Simulation summary

Within rVV10, C6H18N8O6S2 in P-1 (biaxially strained by -2.4% in the (001) plane) is found to have a strain energy per atom of 1.287 meV/atom and an avg. in-plane stress (+ = tension) of -0.986 GPa.
ZrSe2O6 in P-3m1 (+1.5% biaxial strain in the (0001) plane) was studied in MACE-MPA-0+D3(BJ) (machine-learned potential), where its strain energy per atom equals 3.814 meV/atom and its avg. in-plane stress (+ = tension) equals 2.513 GPa.
Within SevenNet-l3i5 (machine-learned potential), In6AlAs6Bi in R3m is found to have a V/N of 30.3 Å3/atom.
Within DFT (r2SCAN), LaSi3 in Pm-3m is found to have a ΘD (elastic) of 397.1 K.